Crystal, Space group, System, Functional, Remark, Result
SbS2, -, free-standing 2D crystal, HSE06, -, geometric thickness (center to center of the outermost atoms) 2.421 Å
WIr2Al, -, "(110) film, about 10 Å thick", PBEsol, -, electron work function 4.87 eV
HfNbCN, "P3m1, #156", "(11-20) surface plane, thickness t = 7.8 Å", LDA, doubtful: it includes the strain energy of another functional's geometry, surface energy per unit area 3.53 J/m2
La5Ru2Au, "Fmmm, #69", "neutral Ru monovacancy, 32-atom simulation cell", HSE06, -, DOS within ~0.4 eV of EF 0.823 states/eV per atom
GdSi, -, "thin (010)-oriented layer, ≈8 Å thick, Gd → La substitution at the outermost Gd sites", HSE06, -, electron work function 2.50 eV
K2HfF6, "P-62m, #189", -, SevenNet-l3i5 (machine-learned potential), -, bulk modulus B 50 GPa
SrIrRh2Ga4, "R-3m, #166", -, LDA, -, DOS within ~0.4 eV of EF 0.399 states/eV per atom
MnCu3Al6, "P3m1, #156", "(11-20) surface plane, thickness t = 6.1 Å", MACE-MPA-0 (machine-learned potential), -, surface energy per unit area 1.18 J/m2
NaGaGeO4, "I-4, #82", "neutral interstitial O, 35-atom supercell, elemental reference states", PBEsol, -, defect formation enthalpy ΔHf 1.45 eV
Pd5AuAs, "P4/mmm, #123", "neutral As monovacancy, 28-atom supercell, elemental reference states", PBEsol, -, defect formation enthalpy ΔHf 3.23 eV
SrIr4In6, "I-42m, #121", "(001) surface plane, thickness t = 15.0 Å", optB88-vdW, doubtful: it includes the strain energy of another functional's geometry, surface energy per unit area 1.43 J/m2
In2SbSe, "P4/mmm, #123", "(110) surface plane, thickness t = 11.9 Å", r2SCAN+D4+SOC, doubtful, DOS within ~0.2 eV of EF 0.304 states/eV per atom